Lu2ReC2 (space group Pnma) by a learned potential, on slabs that it relaxed and DFT didn't => mean surface energy of the equilibrium shape, from slabs that a learned potential relaxed and DFT didn't 2.117 J/m², share of the equilibrium shape on its main form of face, from slabs that a learned potential relaxed and DFT didn't 32 %, flatness of the equilibrium shape, from slabs that a learned potential relaxed and DFT didn't 1.07, elongation of the equilibrium shape, from slabs that a learned potential relaxed and DFT didn't 1.07, sphericity of the equilibrium shape, from slabs that a learned potential relaxed and DFT didn't 0.92
HgNa₂SiTe₄ (space group C2, No. 5) by r2SCAN+rVV10 => bulk modulus 20 GPa